Simulation summary

DFT-PBEsol predicts that CrRuGa [P3m1] (remark: doubtful; without LO-TO splitting) has a maximum zone-center phonon frequency (no LO-TO splitting) of 272 1/cm.
EAM (force field) predicts that AuCu2Ag [I-4m2] (remark: without LO-TO splitting) has a maximum zone-center phonon frequency (no LO-TO splitting) of 191 1/cm.
GFN1-xTB (tight binding) predicts that B4P3Bi [I-42m] (remark: without LO-TO splitting) has a maximum zone-center phonon frequency (no LO-TO splitting) of 757 1/cm.
SevenNet-l3i5 (machine-learned potential) gives Sr4Bi3SbO14 [C2/m] (remark: without LO-TO splitting) a maximum zone-center phonon frequency (no LO-TO splitting) of 667 1/cm.
SevenNet-0 (machine-learned potential) predicts that a 2D slab of PbFI (remark: without LO-TO splitting) has a maximum zone-center phonon frequency (no LO-TO splitting) of 240 1/cm.
GFN1-xTB (tight binding) gives Si4Ge3Sn [Pmm2] (+4.5% biaxial strain parallel to (010)) (remark: without LO-TO splitting) a maximum zone-center phonon frequency (no LO-TO splitting) of 333 1/cm.
Stillinger-Weber (force field) gives Hg3CdS2Se2 [Cmm2] (remark: without LO-TO splitting) a maximum zone-center phonon frequency (no LO-TO splitting) of 347 1/cm.
PET-OMAD-S (machine-learned potential) gives Ba2Ag4Sn3Pb [P-4m2] (remark: without LO-TO splitting) a maximum zone-center phonon frequency (no LO-TO splitting) of 156 1/cm.
SevenNet-l3i5 (machine-learned potential) gives Zr5C4O [R-3m] (remark: without LO-TO splitting) a maximum zone-center phonon frequency (no LO-TO splitting) of 607 1/cm.
SevenNet-l3i5 (machine-learned potential) gives Cs2La2SSe3 [P3m1] (remark: without LO-TO splitting) a maximum zone-center phonon frequency (no LO-TO splitting) of 202 1/cm.
DFT-HSE06 predicts that Al9Y3N2 [P-3m1] (remark: without LO-TO splitting) has a maximum zone-center phonon frequency (no LO-TO splitting) of 725 1/cm.
PET-OMat-S (machine-learned potential) predicts that KScTe4 [P4/nbm] (remark: without LO-TO splitting) has a maximum zone-center phonon frequency (no LO-TO splitting) of 193 1/cm.
DFT-PBEsol predicts that Hf4GaSe8 [F-43m] (remark: without LO-TO splitting) has a maximum zone-center phonon frequency (no LO-TO splitting) of 240 1/cm.
PBEsol+D3(BJ) gives cesium iodate [R3m] (remark: without LO-TO splitting) a maximum zone-center phonon frequency (no LO-TO splitting) of 714 1/cm.
PET-OMat-S (machine-learned potential) gives Ti3Co5Al2 [P4/mmm] (remark: without LO-TO splitting) a maximum zone-center phonon frequency (no LO-TO splitting) of 377 1/cm.
PET-OMat-S (machine-learned potential) predicts that YNi3Al2 [Cmmm] (remark: without LO-TO splitting) has a maximum zone-center phonon frequency (no LO-TO splitting) of 448 1/cm.
r2SCAN+D3(BJ) gives C3H3N3S3 [P-1] (at 1 GPa) (remark: without LO-TO splitting) a maximum zone-center phonon frequency (no LO-TO splitting) of 3337 1/cm.
DFT-HSE06 predicts that LiTiRhSn [F-43m] (remark: without LO-TO splitting) has a maximum zone-center phonon frequency (no LO-TO splitting) of 424 1/cm.
PET-OMat-S (machine-learned potential) predicts that TiAg6Al6 [Immm] (remark: without LO-TO splitting) has a maximum zone-center phonon frequency (no LO-TO splitting) of 312 1/cm.
DFT-HSE06 predicts that TaAgCu4 [F-43m] (remark: without LO-TO splitting) has a maximum zone-center phonon frequency (no LO-TO splitting) of 352 1/cm.
DFT-PBEsol gives HgZnSTe [R3m] (remark: without LO-TO splitting) a maximum zone-center phonon frequency (no LO-TO splitting) of 291 1/cm.
DFT-PBEsol predicts that InAlS3 [P63/mmc] (-1% biaxial strain parallel to (10-10)) (remark: without LO-TO splitting) has a maximum zone-center phonon frequency (no LO-TO splitting) of 448 1/cm.
MACE-MPA-0 (machine-learned potential) predicts that RhNiAl2 [Fm-3m] (remark: without LO-TO splitting) has a maximum zone-center phonon frequency (no LO-TO splitting) of 312 1/cm.
LDA+U predicts that NaUO3 [Pm-3m] (remark: doubtful; without LO-TO splitting) has a maximum zone-center phonon frequency (no LO-TO splitting) of 556 1/cm.
optB88-vdW predicts that K2CP2 [C2/m] (remark: without LO-TO splitting) has a maximum zone-center phonon frequency (no LO-TO splitting) of 1275 1/cm.
DFT-r2SCAN predicts that KCd2InS4 [I-42m] (remark: doubtful: it relaxed to a cell whose proportions differ from the given one's by over 8%; without LO-TO splitting) has a maximum zone-center phonon frequency (no LO-TO splitting) of 329 1/cm.
SevenNet-0 (machine-learned potential) predicts that ScInAl2O6 [Cm] (remark: without LO-TO splitting) has a maximum zone-center phonon frequency (no LO-TO splitting) of 752 1/cm.
DFT-HSE06 predicts that LaIrCu [Imma] (remark: without LO-TO splitting) has a maximum zone-center phonon frequency (no LO-TO splitting) of 244 1/cm.
DFT (LDA) gives Ag2PdO2 [Immm] (-1% biaxial strain parallel to (010)) (remark: without LO-TO splitting) a maximum zone-center phonon frequency (no LO-TO splitting) of 509 1/cm.
PET-OMat-S (machine-learned potential) gives LaAgIn2Al [I-4m2] (remark: without LO-TO splitting) a maximum zone-center phonon frequency (no LO-TO splitting) of 223 1/cm.
PET-OMAD-S (machine-learned potential) gives Rh2In2Sn [P-3m1] (remark: without LO-TO splitting) a maximum zone-center phonon frequency (no LO-TO splitting) of 194 1/cm.
DFT (LDA) predicts that Mn3SnGe2 [P6/mmm] (remark: without LO-TO splitting) has a maximum zone-center phonon frequency (no LO-TO splitting) of 328 1/cm.